Calculated properties

1. α-cristobalite SiO2(101) with a single-silanol density of 4.9 nm⁻², band of the Mo-O stretch of OH bonded to Mo (mixed with the torsion of OH bonded to Mo; 2 modes per cell) at the reacting site after the step O-MoOCl3* + H2O → O-MoOCl2(OH)* + HCl (earlier: MoOCl4 binds at O-H and loses Cl as HCl), 1.6 nm² surface cell: PBEsol (remark: not checked against measurements; the product may have lower forms; less sure, as it couples to atoms that were held) per-cell infrared absorption intensity for light polarized normal to the surface 8.7 km/mol